{"compound": "Ta3GaSi", "space_group": "Cmmm", "method": "DFT (r2SCAN)", "stiffness coefficient c11 [GPa]": 389, "stiffness coefficient c12 [GPa]": 129, "stiffness coefficient c13 [GPa]": 152, "stiffness coefficient c22 [GPa]": 368, "stiffness coefficient c23 [GPa]": 137, "stiffness coefficient c33 [GPa]": 323}
{"compound": "Cu1 Fe3 Pd4", "space_group": "I4/mmm", "method": "DFT (r2SCAN)", "Fe 3d partial density of states at the Fermi level per eV per Fe atom": 0.92, "Pd 4d partial density of states at the Fermi level per eV per Pd atom": 0.21, "Cu 3d partial density of states at the Fermi level per eV per Cu atom": 0.16}
{"compound": "In5 Sc3", "space_group": "Cmmm", "method": "DFT (r2SCAN)", "E_f [eV atom⁻¹]": -0.47}
{"compound": "Nb1 Ni8 Sc3", "space_group": "R3m", "method": "DFT (r2SCAN)", "E_f [eV atom⁻¹]": -0.39}